First-principles data

Q: What does r2SCAN give for an extra O atom in amorphous Ru37Ta37N26 (in one cell, at the most stable site, with nearby atoms Ru 2.04, Ta 2.05, Ta 2.11, Ta 2.12 Å away, without zero-point energy) (remark: not checked against measurements; a learned potential made the glass)?
A: The solution energy at the most stable site (per atom, from triplet O2 gas) is -3.52 eV.

Q: What does PBEsol on HSE06 geometries give for the Cu interstitial in baddeleyite-type HfO₂ (charge 0, spin 1/2, about C1 symmetry, nucleus: Hf with 7 O at 2.08 to 2.26 Å and 1 Cu at 2.70 Å, 2.7 Å from the atom with the most spin) (remark: hardly checked against measurements for such a metal; this charge is never the stable one; the orbital term is left out, and may be large; the isotropic part lacks core polarization)?
A: The isotropic ¹⁷⁷Hf hyperfine coupling a is -1.01 MHz and the axial ¹⁷⁷Hf hyperfine coupling b (A∥ = a + 2b) is 3.47 MHz.

Task: estimate the ωB97M-V//ωB97X-D3(BJ) result for the reaction B(CF₃)₂(g) + e⁻ → B(CF₃)(g) + CF₃⁺(g) + 2e⁻ (remark: not checked against measurements).
Answer: thermochemical threshold energy at 0 K 12.15 eV

Task: estimate the PBEsol result for Ca₂Au₂Pb in P4/mbm (r2SCAN-relaxed structure).
Answer: mean Fermi velocity 8.55 ×10⁵ m/s

Q: What does HSE06-D3//r2SCAN+rVV10 give for AlN(0001) with NH₂ on three of every four top Al atoms and NH₃ on the fourth, with adsorbed CO₂ (undissociated, 1.00 molecules/nm²) (remark: not checked against measurements; the slab has an unscreened polarization field; at best metastable, as a reacted form is lower in r2SCAN+rVV10)?
A: The adsorption energy (negative if bound) is -0.22 eV.

Task: estimate the PBEsol on HSE06 geometries result for C substituting for Si complexed with Sn substituting for Si in low quartz (SiO₂) (charge +1, spin 1/2, about C1 symmetry, nucleus: Si with 4 O at 1.61 to 1.62 Å, 3.44 Å from the atom with the most spin).
Answer: net spin on the atom (in its Voronoi cell) 0.000 electrons

Task: estimate the LAK on r2SCAN geometries result for an In atom (neighbours O at 2.03, 2.05, 2.05 and 2.09 Å; nearest metal In at 3.27 Å; 2.46 Å from the defect) at an O vacancy (charge +2; the missing O was bonded to 2 In and 1 Ga; nearest metals In at 2.2 Å, Ga at 2.5 Å, In at 2.5 Å, Zn at 3.4 Å and In at 3.9 Å) in amorphous indium gallium zinc oxide with an atomic ratio of In:Ga:Zn = 1:1:2 (remark: such values missed their lab check, which had only other elements; a learned potential made the glass; includes a lasting rearrangement of the glass).
Answer: quadrupole coupling C_Q of ¹¹⁵In 256 MHz and field-gradient asymmetry η 0.50

Q: What does ωB97M-V//ωB97X-D3(BJ) give for the gas-phase dissociative electron attachment e⁻ + Hguan → (CH3)2NC(NH)NCH(CH3)2 + iPr⁻ (parent molecule: N,N'-diisopropyl-N'',N''-dimethylguanidine) (remark: not checked against measurements)?
A: The thermochemical threshold energy at 0 K is 3.62 eV.

Q: What does HSE06 (partly with r2SCAN force constants) + T-matrix and Boltzmann transport give for Cu substituting for B in cubic BAs in F4̄3m (q = -2, defect density 1×10²⁰ cm⁻³, without phonon-carrier scattering) (remark: the same calculation in r2SCAN missed its lab check on dopants that give free carriers)?
A: The lattice thermal conductivity at 200 K is 204 W/(m K), the lattice thermal conductivity at 400 K is 127 W/(m K) and the lattice thermal conductivity at 600 K is 101 W/(m K).

Task: estimate the RPBE//rev-vdW-DF2 result for the elementary step CH₃C(C)CH₂* → CH₂CC* + CH₃* on the Mo/N termination of β-Mo₂N(001).
Answer: activation barrier from the adsorbed reactant 1.09 eV

Task: estimate the transition-state theory on optB88-vdW//r2SCAN+rVV10 (no better than guessing on published processes) result for the initial uptake of tetrakis(ethylmethylamido)hafnium with no inhibitor on bare Cu(111) versus dried amorphous SiO2, with strained, exposed Si and 1.4 free OH per nm² (precursor pressure at the surface 10 Pa) (remark: r2SCAN+rVV10 missed its lab check on sticking probabilities; first steps on ideal surfaces, not a film's selectivity; one patch of a glass that a learned potential made; the slab has a lower form; this approach missed its lab check on selectivity; uptake on Cu(111) may be too high; uptake on dried SiO2 may be too high).
Answer: log10 of the uptake rate on Cu(111) over that on dried SiO2 (150 °C) 0.0, log10 of the uptake rate on Cu(111) over that on dried SiO2 (250 °C) 0.0 and log10 of the uptake rate on Cu(111) over that on dried SiO2 (350 °C) -0.3

Task: estimate the r2SCAN result for an In atom (neighbours O at 2.10, 2.12, 2.13, 2.31 and 2.41 Å; H at 1.82 Å; nearest metal Zn at 3.11 Å; 1.82 Å from the defect) at interstitial H (charge -1; as H on metal; nearest metals In at 1.8 Å, In at 2.0 Å, In at 2.9 Å, In at 2.9 Å and In at 3.0 Å) in amorphous In-Zn oxide (In:Zn = 1:1) (remark: not checked against measurements; a learned potential made the glass; usually not the lowest form at this charge; without the cell's charged background, about 0.2 eV higher per unit of positive charge; with the core hole its sign may differ).
Answer: initial-state In 1s binding-energy shift (relative to its element's mean in the defect-free film) -0.29 eV and initial-state In 1s binding-energy shift (relative to the same atom without the defect) -0.41 eV

Q: What does optB88-vdW//rev-vdW-DF2 give for the reaction CHCHCHC* → CHCHCH* + C* on Si-terminated C54-TiSi2(111) (remark: the same calculation in rev-vdW-DF2 missed its lab check; the surface itself rearranges; the saddle has no imaginary mode on a rigid slab; the barrier may be too low, as DFT didn't follow the whole path)?
A: The activation barrier from the adsorbed reactant is 1.29 eV.

Q: What does r2SCAN+rVV10 give for a free-standing (001) slab of nonpolar orthorhombic (Pbcn) ZrO₂ with 6 cation layers (Miller indices referred to a 5.0 × 5.6 × 5.2 Å cell, 2 H₂O adsorbed per 28 Å² surface cell on each side) (remark: not checked against measurements; the Pbcn crystal isn't quite a minimum; it may have no barrier to the lower form; only metastable)?
A: The effective coordination number in cation layer 1 (counted from the surface, mean of both faces) is 5.8, the effective coordination number in cation layer 2 (counted from the surface, mean of both faces) is 5.7 and the effective coordination number in cation layer 3 (counted from the surface, mean of both faces) is 5.7.

Task: estimate the r2SCAN result for a Ga atom (bonded to 4 O; 3.86 Å from the defect) at an O vacancy holding one H (charge -1; as H on metal; the missing O was bonded to 1 In, 1 Ga and 2 Zn; nearest metals Ga at 1.2 Å, Ga at 1.7 Å, Ga at 2.8 Å, Zn at 3.0 Å and In at 3.3 Å) in amorphous InGaZnO4 (cooled at 3 K/ps) (remark: such values missed their lab check; a learned potential made the glass; it may ionize in a larger cell; metals trap two of the electrons, and in HSE06 such forms are almost never as stable as charge +1; the sign means little, as η is near 1).
Answer: quadrupole coupling C_Q of ⁷¹Ga -10.9 MHz and field-gradient asymmetry η 0.93

Task: estimate the PBEsol on r2SCAN geometries result for Al substituting for Nb in Nb₄N₃ in I4/mmm (most favorable crystallographically distinct site, rich conditions limited only by the pure elements or spontaneous vacancies, no other intermetallics or compounds included) (remark: not checked against measurements).
Answer: solution energy (Nb-rich, Al from bulk Al) 0.95 eV and solution energy (N-rich, Al from bulk Al) -1.09 eV

Q: What does r2SCAN+rVV10//rev-vdW-DF2 give for the reaction MoF5* + BH2* → MoF4* + BH2F* on Mo(110) precovered with 23.2 B per nm² (surface cell area 1.12 nm²) (remark: the same calculation in rev-vdW-DF2 missed its lab check on clean surfaces' barriers; a ligand has nearly left the adsorbed molecule; an adsorbed state may be short-lived; the barrier may be too low, as DFT didn't follow the whole path; only an estimate, as no saddle converged; further bonds break past the saddle)?
A: The activation barrier from the separately adsorbed reactants is 0.72 eV.

Task: estimate the RPBE//rev-vdW-DF2 result for the reaction Rh(acac)3* → Rh(acac)2* + acac* on Rh(111) precovered with 2.5 CH3 per nm² (1.57 nm² cell, acac: acetylacetonate) (remark: the layer rearranges into a higher form than its reference, and a lower one may exist; the search may have missed a lower arrangement of the layer; DFT didn't follow the whole path; the saddle is mainly another motion than the bond's breaking; the clean surface's value is doubtful).
Answer: energy of the transition state less that on the clean surface, both relative to the gas 0.45 eV

Q: What does r2SCAN + one-dimensional multiphonon theory with HSE06 coupling give for Hf substituting for Si in β-Si₃N₄ (spin state with total moment 0 μB for defect charge 0 and 1 μB for defect charge -1) (remark: near or past the s-wave limit, so it only shows fast capture; such values missed their lab check badly, and real capture can be far faster)?
A: The direct multiphonon capture cross-section at 300 K (electron capture at charge 0) is 6.6e-14 cm².

Q: What does LDA on r2SCAN+rVV10 geometries give for a Pca2_1 Hf₀.₅Zr₀.₅O₂ (110) slab in vacuum (8 cation layers) (Ps along c, interleaved Hf and Zr atomic layers, double-sided H₂O adsorption, 2 per side per 37 Å² cell) (remark: not checked against measurements)?
A: The energy relative to the bulk monoclinic (P21/c) phase and free H2O at 0 K is 38.2 meV per cation and the energy of the crystal that it was cut from relative to the bulk monoclinic (P21/c) phase is 43.9 meV per cation.

Q: What does transition-state theory on r2SCAN+rVV10 with PBEsol's prefactor give for the W monomer on a monolayer of Ag strained pseudomorphically to Pt(111) (remark: not checked against measurements; the program warned about an electronic state; the slab's magnetism may be an artefact; the added element's arrangement is assumed; only a scale, as the barrier is under 3 kT)?
A: The rate per path of hopping in the easiest direction (25 °C) is 6.1e+10 s⁻¹, the rate per path of hopping in the easiest direction (100 °C) is 1.1e+11 s⁻¹, the rate per path of hopping in the easiest direction (250 °C) is 2.2e+11 s⁻¹ and the rate per path of hopping in the easiest direction (400 °C) is 3.3e+11 s⁻¹.

Task: estimate the RPBE result for the Σ97 (978)[11-2] symmetric tilt grain boundary in bcc W (remark: the same calculation in r2SCAN missed its lab check).
Answer: grain boundary energy 2.434 J/m²

Task: estimate the PBEsol result for Sn on Ni's site next to a vacancy of Ni in MnP-type NiSi in Pnma (in the lowest form on its migration path) (remark: a rival form or path lies close; not checked against measurements).
Answer: lowest principal value of the elastic dipole (positive if it expands the crystal) 7.2 eV, middle principal value of the elastic dipole (positive if it expands the crystal) 12.2 eV and highest principal value of the elastic dipole (positive if it expands the crystal) 14.0 eV

Q: What does r2SCAN give for an interstitial O2 molecule in amorphous In-Ga-Zn oxide (In:Ga:Zn = 1:2:1) (at a site beside a void where it rests at charge 0 as a triplet O2 molecule, with O bonded to no metal, and O bonded to no metal, Fermi level at the conduction band minimum, against O2 gas) (remark: a learned potential made the glass; not checked against measurements, and a related check on crystals missed; without dispersion; one site in one model)?
A: The formation energy (charge 0) is 0.20 eV, the formation energy (charge -1) is -0.14 eV and the formation energy (charge -2) is -0.22 eV.

Task: estimate the scalar-relativistic Hartree-Fock result for an isolated pair of neutral Si and Se atoms (lowest electronic state found, relative to the separate atoms) (remark: not checked against measurements).
Answer: interaction energy (1.1 Å apart) 56.30 eV, interaction energy (1.2 Å apart) 36.84 eV, interaction energy (1.3 Å apart) 23.01 eV, interaction energy (1.4 Å apart) 13.32 eV, interaction energy (1.5 Å apart) 6.711 eV and interaction energy (1.6 Å apart) 2.353 eV

Task: estimate the ωB97M-V//ωB97X-D3(BJ) result for the gas-phase ion-pair formation e⁻ + GeOCl → GeO⁺ + Cl⁻ + e⁻ (remark: not checked against measurements).
Answer: thermochemical threshold energy at 0 K 8.49 eV

Q: What does detailed balance with unit sticking on rev-vdW-DF2 give for CH₃NCH₂(ads) on Co(0001) (remark: this method missed its lab check on binding energies)?
A: The log10 of the desorption rate constant in s⁻¹ (200 °C) is 2.2, the log10 of the desorption rate constant in s⁻¹ (300 °C) is 4.9 and the log10 of the desorption rate constant in s⁻¹ (400 °C) is 6.8.

Q: What does LDA on r2SCAN+rVV10 geometries give for an unsupported 6-cation-layer ZrO₂ (1̄11) slab cleaved from the monoclinic P21/c phase (bare, doped with 1 Si for Zr per 44 Å² cell, dopants in the outermost cation layer) (remark: not checked against measurements)?
A: The solution energy (taking up α-cristobalite and giving off monoclinic ZrO2) is 0.810 eV per Si and the change on doping in the vacuum-level step (face near the dopants minus far face) is 0.65 eV.

Q: What does RPBE ΔSCF on r2SCAN+rVV10 geometries give for a Si atom (bonded to 4 I) of intact adsorbed SiI4 on clean (110) surface of NiAl (adsorbed at an areal density of 1.08/nm²) (remark: its lab check passed, but had no case like this; at best metastable, as a reacted form is lower; a charge-transfer final state, so the main line may lie higher)?
A: The core-level Si 2p3/2 binding energy (from the Fermi level, calibrated to one measured line) is 101.15 eV.

Q: What does r2SCAN+rVV10 give for polar o-ZrO₂ co-doped with cation-site La (3.12%) and anion-site Cl (1.56%) (zero external stress, random alloy modelled by one Zr₃₁LaO₆₃Cl SQS) (remark: not checked against measurements)?
A: The calculated band gap (counting any defect levels) is 4.22 eV.

Task: estimate the HSE06 on r2SCAN geometries result for an O atom (bonded to 2 In and 1 Ga at 1.81 to 2.13 Å) in amorphous ternary oxide containing indium and gallium in a mole ratio of 2 to 1 (undefected host, quenched structure no. 1) (remark: such values missed their lab check; a learned potential made the glass).
Answer: quadrupole coupling C_Q of ¹⁷O 6.23 MHz

Q: What does HSE06 give for F on O's site next to a vacancy of O in HfSiO4 in I41/amd (in its lowest form at each charge) (remark: not checked against measurements)?
A: The relaxation volume (charge +3, Fermi level at the valence band top) is 5.3 Å³, the relaxation volume (charge +3, Fermi level at the conduction band bottom) is 17.1 Å³, the slope of the formation energy with tensile biaxial strain in the (001) plane (charge +3, Fermi level at the valence band top) is -100 meV/%, the slope of the formation energy with tensile strain under uniaxial stress along [100] (charge +3, Fermi level at the valence band top, minimum over orientations) is -88 meV/% and the slope of the formation energy with tensile strain under uniaxial stress along [100] (charge +3, Fermi level at the valence band top, maximum over orientations) is -8 meV/%.